Calculated properties

Formula; Space group; Case; Functional; Remark; Result
V3W6Cr2; C2/m; (110) surface, 8.5 Å film; HSE; -; density of states within about 0.2 eV of the Fermi energy 0.574 states/eV per atom
CrIr3; Pm-3m; -; r²SCAN+rVV10; -; "density of states within about 0.2 eV of the Fermi energy 0.657 states/eV per atom; average vF 5.992 10⁵ m/s; DOS spin polarization near EF 41.72 %; max. atomic spin moment ms 2.410 μ_B"
(1 0 0) BaPd₂GaSb surface; P4/nmm, No. 129; 6.9 Å film; r²SCAN; -; density of states within about 0.2 eV of the Fermi energy 0.806 states/eV per atom
(101̄0) Ti₂NiAl₃ surface; P6₃/mmc, No. 194; 13.2 Å film; HSE; -; "density of states within about 0.2 eV of the Fermi energy 0.287 states/eV per atom; DOS spin polarization near EF -26.72 %; max. atomic spin moment ms 1.174 μ_B"
(1 0 0) Y₃Pd₂ surface; P4/mbm, No. 127; 3.8 Å film; r²SCAN; -; density of states within about 0.2 eV of the Fermi energy 1.063 states/eV per atom
Ta5Ru; P4/mmm; (110) surface, 4.5 Å film; HSEsol+SOC; -; density of states within about 0.2 eV of the Fermi energy 0.851 states/eV per atom
(1 0 0) YScGa surface; P4/nmm, No. 129; 12.7 Å film; r²SCAN; -; density of states within about 0.2 eV of the Fermi energy 1.233 states/eV per atom
(1 1 0) Sc₃ZnAl₂ surface; P4/mmm, No. 123; 9.3 Å film; LDA; -; density of states within about 0.2 eV of the Fermi energy 0.742 states/eV per atom
MnCo4Ni4; I4/mmm; (100) surface, 7.4 Å film; HSE12; -; "density of states within about 0.2 eV of the Fermi energy 0.144 states/eV per atom; DOS spin polarization near EF 41.26 %; max. atomic spin moment ms 3.924 μ_B"
CoGaGe; F-43m; (110) surface, 9.8 Å film; HSE; -; density of states within about 0.2 eV of the Fermi energy 0.427 states/eV per atom
NiAl6; R-3; (11-20) surface, 11.0 Å film; r²SCAN; -; density of states within about 0.2 eV of the Fermi energy 0.363 states/eV per atom
La₂Pt₂SbP; P3m1, No. 156; -; GGA-PBEsol; -; "density of states within about 0.2 eV of the Fermi energy 0.433 states/eV per atom; Voigt–Reuss–Hill shear modulus 39.21 GPa; Hill-averaged Young's modulus 104.8 GPa; C11 191.0 GPa; C12 115.0 GPa; C13 71.90 GPa"
(101̄0) WCoGe surface; P6̄2m, No. 189; 20.7 Å film; r²SCAN; -; "density of states within about 0.2 eV of the Fermi energy 0.460 states/eV per atom; DOS spin polarization near EF 1.42 %; max. atomic spin moment ms 1.716 μ_B"
(1 0 1) Mg₅Pd surface; P4/mmm, No. 123; 12.4 Å film; HSE; -; density of states within about 0.2 eV of the Fermi energy 0.326 states/eV per atom
(1 0 0) MgPtGa₃ surface; I4mm, No. 107; 7.6 Å film; HSE; doubtful; density of states within about 0.2 eV of the Fermi energy 0.264 states/eV per atom
(1 0 0) WPd₃ surface; Pmmn, No. 59; 9.0 Å film; rev-vdW-DF2; -; density of states within about 0.2 eV of the Fermi energy 0.850 states/eV per atom
CoV; -; film, in (110) orientation,, about 10 Å thick, with Ru for the outermost Co; HSE; -; "density of states within about 0.2 eV of the Fermi energy 0.455 states/eV per atom; DOS spin polarization near EF 19.43 %; max. atomic spin moment ms 1.821 μ_B"
YZn₂Ge₂; Cmcm, No. 63; -; rev-vdW-DF2; -; density of states within about 0.2 eV of the Fermi energy 0.309 states/eV per atom
(1 1 0) Hf₄RhCu surface; P4/mmm, No. 123; 9.0 Å film; r²SCAN; -; density of states within about 0.2 eV of the Fermi energy 0.706 states/eV per atom
(1 1 1) Mg₆Ga₂N surface; Fm3̄m, No. 225; 14.9 Å film; rev-vdW-DF2; -; density of states within about 0.2 eV of the Fermi energy 0.415 states/eV per atom
(1 0 1) Ti₃Ru₂ surface; P4/mmm, No. 123; 6.0 Å film; HSE; -; density of states within about 0.2 eV of the Fermi energy 0.532 states/eV per atom
RuZn₂Si; -; film, in (101̄0) orientation,, about 10 Å thick (on the ordered crystal's own axes), with Co for the outermost Ru; HSE; doubtful; density of states within about 0.2 eV of the Fermi energy 0.283 states/eV per atom
VRu₄Ge₃; I4/mmm, No. 139; -; GGA-PBEsol; -; "density of states within about 0.2 eV of the Fermi energy 0.498 states/eV per atom; Voigt–Reuss–Hill shear modulus 94.55 GPa; Hill-averaged Young's modulus 251.7 GPa; C11 375.0 GPa; C12 200.2 GPa; C13 168.2 GPa"
TiMo₃Ga₂C₂; P3m1, No. 156; -; HSE; -; density of states within about 0.2 eV of the Fermi energy 0.306 states/eV per atom
(1 0 0) NdRh₂B₂C surface; I4/mmm, No. 139; 3.8 Å film; r²SCAN; -; "density of states within about 0.2 eV of the Fermi energy 0.545 states/eV per atom; DOS spin polarization near EF 36.44 %; max. atomic spin moment ms 2.854 μ_B"
NbPt₃; -; film, in (100) orientation,, about 9 Å thick, with Au for the outermost Pt; HSE; -; density of states within about 0.2 eV of the Fermi energy 0.419 states/eV per atom
V5Cr4; I4/mmm; (110) surface, 12.3 Å film; HSEsol; -; density of states within about 0.2 eV of the Fermi energy 0.729 states/eV per atom
LaYCo₂; Amm2, No. 38; -; WC; -; "density of states within about 0.2 eV of the Fermi energy 1.052 states/eV per atom; average vF 1.695 10⁵ m/s"
La₂Pd₂Au₃; C2/m, No. 12; -; HSEsol; -; density of states within about 0.2 eV of the Fermi energy 0.357 states/eV per atom
HfZrV2Se8; C2/m; sheet, 2 layers; r²SCAN+D3(BJ); -; "density of states within about 0.2 eV of the Fermi energy 0.285 states/eV per atom; DOS spin polarization near EF 63.21 %; max. atomic spin moment ms 1.439 μ_B"
(1 1 0) TaCo surface; Cmcm, No. 63; 12.7 Å film; HSE; -; density of states within about 0.2 eV of the Fermi energy 0.629 states/eV per atom
(0 1 0) Ca₂Zn₃Al surface; Cm, No. 8; 4.5 Å film; SOGGA; -; density of states within about 0.2 eV of the Fermi energy 0.694 states/eV per atom